DFT results

| compound | symmetry | case | theory | remark | result |
|---|---|---|---|---|---|
| pristine (010) facet of Pnma NiSi (smallest lattice constant b) | - | W atom (in F5W; bonded to 5 F, and to Si of the surface) of reacted WF6 (split into F5W (on Si) and F (on Si)), θ = 0.89 nm⁻² | RPBE ΔSCF on r2SCAN+rVV10 geometries | its lab check passed, but had no case like this; the thin slab distorts; the surface is metastable, as it has a lower form; its calibration, in a metal, may not carry over; other products may be lower; less sure for a transition metal in a compound | W 4f7/2 core-level binding energy (CLBE, Fermi-level reference, aligned to one measured peak) 33.67 eV |
| fcc Ir(100) after random deposition of 14.4 O atoms per nm² and a subsequent anneal | - | average of 2 samples, 118 Å² surface supercell | LAK + Boltzmann transport | the same calculation in r2SCAN missed its lab check | surface diffuseness 1 − p (0 = fully specular) 0.766; thickness-normalised excess resistivity Δρ·d for one surface of a thick film 5.75 μΩ cm nm |
| Si(100)-(2×1), with one Cl on each dimer atom | - | etch step Cl2(g) → Cl (held as an anion, near the surface but with no covalent bond to it) + Cl (on the site's own Si and its neighbour Si), with the surface's Si-Si (the named bond) parted (the first reaction of Cl2 near the Si-Si dimer bond of (*Ge)(*Si)(*SiCl)SiCl; Ge in place of one of the site's Si neighbours), 1.18 nm² cell | HSE06-D3(BJ)//r2SCAN+rVV10 with a ωB97M-V cluster correction | not checked against measurements | adsorption energy E_ads prior to reaction, with negative values for exothermic adsorption -0.18 eV; ΔE_rxn (separated reactants → product) 0.09 eV |
| CoAl | Pm-3m | in tension along [111], other stresses relaxed | RPBE | not checked against measurements | nominal tensile strain at the stress maximum 25 % |
| clean Mo(110) | - | ordered monolayer of the phosphonic acid C12H27O3P (R-PO(OH)2 → RPO3* + H2, R = dodecyl) | r2SCAN+rVV10 on rev-vdW-DF2 geometries | this kind of calculation missed its lab check | energetically most favorable coverage on a per-molecule basis (out of 3.58, 4.09 and 4.77) 3.58 molecules/nm² |
| Ge vacancy near the interface of pseudomorphic Si0.75Ge0.25 on Si(001) | - | 4.9 Å deep in Si0.75Ge0.25 from interface 1, site coordinated by 1 Ge and 3 Si | r²SCAN | one site in one model; shallow levels aren't counted | thermodynamically stable charge state for EF at the Si0.75Ge0.25 valence band maximum 0.00 e; charge state with the lowest formation energy for EF at the CBM of Si0.75Ge0.25 -2 e |
| amorphous In-Ga-Zn oxide (In:Ga:Zn = 1:1:4) | - | O atom (bonded to 2 In, 1 Ga and 1 Zn; 2.72 Å from the defect) at an O vacancy (charge +2; the missing O was bonded to 1 In, 1 Ga and 1 Zn; nearest metals In at 2.3 Å, Zn at 2.5 Å, Ga at 2.7 Å, In at 3.4 Å and In at 3.5 Å) | HSE06 on r2SCAN geometries | such values missed their lab check; a learned potential made the glass | ¹⁷O quadrupole coupling constant (C_Q) 3.00 MHz |
| the aqueous half-reaction [Ir(NH3)(H2O)5]⁴⁺ + e⁻ ⇌ [Ir(NH3)(H2O)5]³⁺ | - | - | ωB97M-V/C-PCM//B3LYP-D4 with no outer waters and a literature proton hydration energy | the same calculation in ωB97M-V/SMD missed its lab check | standard redox potential (vs. SHE) 4.18 V |
| Al7BN8 | Cm | C on B's site, an ordered alloy | HSE06 | this method missed its lab check on levels | zero-phonon line for hole capture in charge state 0 3.13 eV; reorganisation energy λ for hole capture by a centre of charge 0 0.90 eV; mean phonon energy Eph for capture of a hole by the 0 charge state 94 meV; lower limit on the Huang–Rhys factor for hole capture by a center of charge 0 9.5; classical energy barrier for hole capture by multiphonon emission at charge 0 1.38 eV; emission peak energy for radiative hole capture in charge state 0 2.23 eV |
| H interstitial in amorphous In-Ga-O (In:Ga = 3:1) | - | q = -1, hydroxyl with O–Ga = 1.90 Å and O–In = 2.09 Å, next O at 2.16 Å from H | r²SCAN | a learned potential made the glass; this method's wavenumbers just missed their lab check | ω(O-H), harmonic stretch 3617 cm-1; O-H bond length 0.972 angstrom; net atomic charge of H from Bader analysis 0.61 e |
| [Ti(H3SiO4)(OH)(H2O)4]²⁺ in aqueous solution | - | octahedral, singlet, ligand bound by 1 O, protonated at O ×3; ligand, in any protonation state: silicate | B3LYP-D4/C-PCM with no outer waters | - | maximum harmonic vibrational wavenumber 3812 cm-1 |
| Cu | No. 225 | F occupying an interstitial site at a (111) extrinsic fault | r²SCAN | - | Bader charge on F at the most stable fault site -0.80 e; shortest interatomic distance from F at its lowest-energy position in the fault 2.027 angstrom; Bader charge of F far from the fault -0.76 e; shortest bond length of F in the bulk-like region away from the fault 1.916 angstrom; relaxation volume far from the fault 16.4 Å³ |
| Fe on Ga's site near the interface of amorphous SiO2 on amorphous InGaZnO4 (model 2) | - | 4.1 Å into the amorphous InGaZnO4 from interface 1 | HISS | one site in one model; the glass itself may hold the carrier; the same calculation in HSE06 missed its lab check | Fermi level above the amorphous InGaZnO4 VBM at which charge states +1 and 0 have equal formation energy 0.69 eV |
| an isolated pair of neutral Ne and Ni atoms | - | lowest electronic state found, relative to the separate atoms | scalar-relativistic CCSD(T) | not checked against measurements | pair potential V(r) at r = 1.6 Å 2.213 eV; pair potential V(r) at r = 1.8 Å 1.145 eV; pair potential V(r) at r = 2.2 Å 0.389 eV; pair potential V(r) at r = 2.4 Å 0.273 eV; pair potential V(r) at r = 2.6 Å 0.192 eV |
| gas-phase dissociation TiCpCl3⁺ → TiCpCl2⁺ + Cl | - | - | ωB97M-V//ωB97X-D3(BJ) | not checked against measurements | energy of dissociation at 0 K 1.96 eV |
| 4H-SiC (P63mc) with P on 1.56% of the C sites (7.6×10²⁰ cm⁻³) | - | periodic array of neutral dopants, site beside 4 Si (hexagonal), at the undoped r2SCAN lattice, site symmetry 3m, no spin-orbit coupling | LAK on r2SCAN geometries | not checked against measurements; another form is close in energy, and other methods may prefer it | EF − E_CBM 0.297 eV |
| bare Au(111) | - | ordered monolayer of the phosphonic acid C4H11O3P (R-PO(OH)2 → RPO3H* + ½ H2, R = butyl), 3.92 molecules per nm², 2 per cell | BEEF-vdW on rev-vdW-DF2 geometries | this kind of calculation missed its lab check; such changes were mostly too negative; without the herringbone reconstruction | WF shift vs. uncoated substrate -0.83 eV |
| C15 Al2La | - | Fuchs–Sondheimer p = 0, no grain-boundary scattering, averaged over orientations | r2SCAN+SOC + a Boltzmann size-effect model | not checked against measurements; its bulk resistivity comes from a calculation that missed its lab check | thin-film resistivity at 295 K and 5 nm thickness 69.2 uOhm cm; thin-film resistivity at 295 K and 10 nm thickness 60.4 uOhm cm; thin-film resistivity at 295 K and 20 nm thickness 56.1 uOhm cm; thin-film resistivity at 295 K and 50 nm thickness 53.6 uOhm cm |
| O vacancy close to the Si(001)/HfO2 interface | - | 6.5 Å into the amorphous HfO2 film, measured from interface 1 (top (001) surface of Si in contact with HfO2), site with 3-fold coordination to Hf | HSE06 | one site in one model; this method missed its lab check | isotropic Hf-177 hyperfine coupling constant of the atom with the largest spin density, charge state +1 136.6 MHz |
| WS2/CuGaP2Se6 heterostructure (monolayer on polar monolayer) | - | 2×2 stacked on 1×1, lattice mismatch accommodated by straining the polar layer, polarized away from WS2 with its Cu on the far side | HSE06 on r2SCAN+rVV10 geometries | not checked against measurements | ΔEv (WS2 edge minus polar-layer edge) 0.266 eV; valence band maximum of WS2 relative to the vacuum level below the polar layer -5.775 eV; ΔEC (WS2 − polar layer) 0.705 eV; lowest conduction-band energy of WS2 referred to the vacuum on the polar-layer side of the heterostructure -3.445 eV |
| non-crystalline In–Ga–Zn oxide with [In]:[Ga]:[Zn] = 2:1:1 | - | In atom (bonded to 6 O and 1 H; to 6 O without the defect; 2.44 Å from the defect) at interstitial H (charge -1; as H on metal; nearest metals Zn at 1.6 Å, In at 2.0 Å, In at 2.4 Å, Zn at 2.8 Å and Ga at 3.7 Å) | LAK on r2SCAN geometries | such values missed their lab check, which had only other elements; a learned potential made the glass; usually not the lowest form at this charge; includes a lasting rearrangement of the glass | C_Q(¹¹⁵In) 211 MHz |
| bond scission step SiH2N(C(CH3)(NCH(CH3)2))(CH(CH3)2)(a) → SiHN(C(CH3)(NCH(CH3)2))(CH(CH3)2)(a) + H(a) on the Co(0001) facet | - | - | rev-vdW-DF2 | the barrier may be far too high, as the path may not begin at the reactant's lowest pose | stretched Si-H bond length in the TS geometry (bond breaking) 2.10 angstrom; transition-state imaginary-mode wavenumber with immobile slab atoms, sign dropped 439 cm-1; net QTAIM charge on the adsorbate in the transition state -0.40 e; ΔZPE‡ (forward) -0.10 eV |
| SrZnSb2 | No. 62 | r²SCAN geometry, b < c < a setting | r2SCAN+SOC | without dispersion, so weakly bound layers or chains may lie too far apart; its Fermi surface is small, so slight doping could change this greatly | average carrier speed at the Fermi level 3.25 ×10⁵ m/s |
| alpha-Al2O3 | No. 167 | Zn_Al defect | HSE06 | - | d_min(Zn–O), q = +1 1.92 angstrom; distance of the Zn atom from the lattice site, charge +1 0.03 angstrom; d_min(Zn–O), q = 0 1.93 angstrom; distance of the Zn atom from the lattice site, charge 0 0.06 angstrom |
| monoclinic ZrO2 | No. 14 | Cu_Zr defect, at the chemical-potential limit giving the lowest formation energy, Δμ(Cu) = -0.47 eV, Δμ(Zr) = -9.04 eV (elemental references) | r2SCAN with HSE06 band edges | not checked against measurements | ΔEf(q = +3) with the Fermi energy at the VBM 1.56 eV; ΔEf(q = +2) with the Fermi energy at the VBM 1.90 eV; ΔEf(q = +1) with the Fermi energy at the VBM 2.62 eV; ΔEf(q = 0) with the Fermi energy at the VBM 4.23 eV; ΔEf(q = -1) with the Fermi energy at the VBM 4.54 eV; ΔEf(q = -2) with the Fermi energy at the VBM 6.43 eV |
| SiHCH3/RhSi(011) (MnP-type, Si-terminated, axes b < a < c) | - | - | rev-vdW-DF2 | - | minimum bond length from adsorbed-species silicon to surface rhodium 2.38 angstrom; adsorbate C–H bond length 1.10 angstrom; adsorbate C–Si bond length 1.88 angstrom; adsorbate Si–H bond length 1.51 angstrom |
| wurtzite Al0.75Sc0.25N with 2.08% Mg and 2.08% Si on the cation sublattice | - | 0 GPa, Al34Sc12SiMgN48 quasirandom supercell, single configuration | r2SCAN+rVV10 | - | density ρ 3.359 g/cm³; effective frequency of polar phonons polarized perpendicular to c 625 cm-1; effective frequency of polar phonons polarized along c 520 cm-1 |
| the gas-phase dissociative electron attachment e⁻ + Hf(NMe2)2(OH)2 → Hf(NMe2)2(OH) + OH⁻ | - | - | ωB97M-V//ωB97X-D3(BJ) | not checked against measurements | thermodynamic energy threshold E_thr at 0 K 4.06 eV |
| β-SiC | - | Mg_Si defect, charge state -2, free-carrier scattering neglected, defect concentration 1 × 10²⁰ cm⁻³ | PBEsol (partly with r2SCAN force constants) + T-matrix and Boltzmann transport | the same calculation in r2SCAN missed its lab check on dopants that give free carriers; the defect's scattering is probably a little low | mean phonon relaxation rate due to defect scattering at 2 THz 0.080 ns⁻¹; mean phonon relaxation rate due to defect scattering at 3 THz 0.39 ns⁻¹; mean phonon relaxation rate due to defect scattering at 4 THz 1.4 ns⁻¹; mean phonon relaxation rate due to defect scattering at 6 THz 19 ns⁻¹; mean phonon relaxation rate due to defect scattering at 8 THz 100 ns⁻¹; mean phonon relaxation rate due to defect scattering at 12 THz 51 ns⁻¹ |
| gas-phase reaction TaHF4 → TaF4 + H | - | - | a collision-limit estimate on CCSD(T)//PBE0-D3(BJ) | not checked against measurements | maximum possible log10 k∞ at 200 °C, k∞ in s⁻¹ -15.4; maximum possible log10 k∞ at 300 °C, k∞ in s⁻¹ -9.8; maximum possible log10 k∞ at 400 °C, k∞ in s⁻¹ -5.8 |
| hydroxylated α-cristobalite SiO2(101) (single silanols, 4.9 OH/nm²) | - | band of the bend of OH bonded to Si (mixed with the motion of the slab's own bonds; Si-O stretch of OH bonded to Si; 2 modes per cell) at the reacting site before the step O-H* + GaMe3 → O-GaMe2* + CH4, cell area 1.6 nm² | r2SCAN+rVV10 | such values missed their lab check in r2SCAN+rVV10 | intensity-weighted band centre (harmonic) 982 cm-1; ν̃_harm with H replaced by ²H 770 cm-1 |
| N vacancy near the interface of pseudomorphic Al0.25Ga0.75N on GaN(0001) | - | 4.2 Å into GaN from interface 1, Ga-face GaN (0001) / Al0.25Ga0.75N, 4-fold Ga coordination | TASK | one site in one model; the same calculation in HSE06 missed its lab check | U_eff (q = +2) -0.17 eV; U_eff (q = +1) 2.80 eV; U_eff (q = 0) 0.04 eV |